First-principles data

compound	case	theory	remark	reaction energy without zero-point or thermal corrections [eV]	Δ_rG at 200 °C, p_i = 1 bar for every gas [eV]	Δ_rG at 300 °C, p_i = 1 bar for every gas [eV]	Δ_rG at 400 °C, p_i = 1 bar for every gas [eV]
reaction Ru(CH2CHCHCH2)(PhEt)(g) + 4 CH3OH(g) → Ru(s) + 3 CH3CH2CHCH2(g) + 4 HCHO(g)	PhEt: ethylbenzene	optB88-vdW//rev-vdW-DF2	this method missed its lab check, putting depositions too far uphill	1.73	-0.46	-0.83	-1.21
the reaction 2 Al(CH3)3(g) + 5 MoO2Cl2(g) → Mo(s) + 4 MoOCl2(g) + 2 AlCl(g) + 6 CO(g) + 9 H2(g)	-	r2SCAN+rVV10//rev-vdW-DF2	this method missed its lab check, putting depositions too far uphill	21.06	10.16	8.28	6.40
reaction Ir(C2H4)2Cp(g) + 5/4 (CH3)3CNH2(g) → Ir(s) + 51/8 C2H4(g) + 5/4 HCN(g)	-	rev-vdW-DF2	this method missed its lab check, putting depositions too far uphill	4.98	0.27	-0.61	-1.47
reaction chd(g) → 4 C(s) + 2 CH4(g)	chd: 1,3-cyclohexadiene	rev-vdW-DF2	not checked against measurements	-2.61	-3.19	-3.29	-3.38
reaction IrH(PF3)4(g) + 5/2 [Al(N(CH3)2)3]2(g) → IrAl(s) + 4 AlF3(g) + 15 CH3NCH2(g) + 2 H2(g) + 4 PH3(g)	-	r2SCAN+rVV10//rev-vdW-DF2	this method missed its lab check, putting depositions too far uphill	20.46	0.44	-3.12	-6.68
the reaction Rh(hfac)(CO)2(g) + 8/7 (CH3)3CNH2(g) → Rh(s) + 45/14 C2H2(g) + 8/7 HCN(g) + 4 CO(g) + 6 HF(g)	hfac: hexafluoroacetylacetonate	RPBE//rev-vdW-DF2	this method missed its lab check, putting depositions too far uphill	9.77	-0.26	-2.13	-4.01
reaction Ti(N(CH3)2)4(g) + 3 [Al(CH3)2Cl]2(g) + 5/2 H2(g) → Al3Ti(s) + 3 Al(CH3)Cl2(g) + 4 CH3NCH2(g) + 9 CH4(g)	-	RPBE//rev-vdW-DF2	this method missed its lab check, putting depositions too far uphill	1.02	-5.10	-6.34	-7.55
the reaction 3 AlH3(N(CH3)3)(g) + Ni(CO)4(g) → NiAl3(s) + 3 N(CH3)3(g) + 4 CO(g) + 9/2 H2(g)	-	optB88-vdW//rev-vdW-DF2	this method missed its lab check, putting depositions too far uphill	1.71	-3.11	-4.04	-4.96
reaction 19/3 AlI3(g) + 5 NiCl2(g) → Ni5Al3(s) + 10/3 AlCl3(g) + 19/2 I2(g)	-	rev-vdW-DF2	this method missed its lab check, putting depositions too far uphill	-4.34	-3.90	-3.80	-3.70
reaction Ti(C6H6)2(g) + Al(C2H5)3(g) → TiAl(s) + 3/2 C6H6(g) + 9/2 C2H4(g)	-	r2SCAN+rVV10//rev-vdW-DF2	this method missed its lab check, putting depositions too far uphill	2.57	-0.35	-0.91	-1.47
heterogeneous reaction Ni(PF3)4(gas) + 2 SiHCl3(gas) + 2 H2(gas) → NiSi2(solid) + 4 PF3(gas) + 6 HCl(gas)	-	r2SCAN+rVV10//rev-vdW-DF2	this method missed its lab check, putting depositions too far uphill	6.29	2.45	1.71	0.98
the reaction TaI5(g) + 13/4 SiH2I2(g) → TaSi2(s) + 5/4 SiI4(g) + 13/2 HI(g)	-	RPBE//rev-vdW-DF2	this method missed its lab check, putting depositions too far uphill	2.89	0.73	0.34	-0.05
the reaction Co(CH2CHCH2)(CO)3(g) + 2 SiH4(g) → CoSi2(s) + 3/4 CH3CHCH2(g) + 3/8 C2H4(g) + 3 CO(g) + 7/2 H2(g)	-	optB88-vdW//rev-vdW-DF2	this method missed its lab check, putting depositions too far uphill	0.66	-2.35	-2.93	-3.51
the reaction 2 NiCp(NO)(g) + 2 SiHCl3(g) + H2(g) → Ni2Si(s) + SiCl4(g) + 2 CpH(g) + 2 NO(g) + 2 HCl(g)	-	RPBE//rev-vdW-DF2	this method missed its lab check, putting depositions too far uphill	1.98	0.53	0.23	-0.06
gas-to-solid reaction forming one TiSi2(s) from Ti(C6H6)2(g) and 4 SiHCl3(g), with 2 C6H6(g), 2 SiCl4(g) and 4 HCl(g) as by-products	-	rev-vdW-DF2	this method missed its lab check, putting depositions too far uphill	1.40	-0.31	-0.66	-1.00
MoSi2(s) formation via MoCl4(g) + 4/3 Si3H8(g) → MoSi2(s) + 2 SiCl2(g) + 16/3 H2(g)	-	rev-vdW-DF2	this method missed its lab check, putting depositions too far uphill	-1.95	-4.74	-5.25	-5.77
reaction 3 Rh(CH2CHCH2)3(g) + 2 Si2H6(g) → Rh3Si4(s) + 9 CH3CHCH2(g) + 3/2 H2(g)	-	optB88-vdW//rev-vdW-DF2	this method missed its lab check, putting depositions too far uphill	-11.17	-15.06	-15.95	-16.83
reaction 5 Ta(CH3)3Cl2(g) + 32 SiHCl3(g) → Ta5Si3(s) + 15 SiCl3CH3(g) + 14 SiCl4(g) + 27/2 H2(g) + 5 HCl(g)	-	optB88-vdW//rev-vdW-DF2	this method missed its lab check, putting depositions too far uphill	-10.35	-13.63	-14.26	-14.89